DFT results

Crystal & System & Theory & Remark & Minimum N-Zn distance between adsorbate N and surface Zn [angstrom] & Minimum N-S distance between adsorbate N and surface S [angstrom] \\
\hline
atomic N adsorbed on bare zinc-blende ZnS(110) & coverage 0.82 per nm² & r2SCAN+rVV10 & a bond of the surface opens & 1.93 & 1.65 \\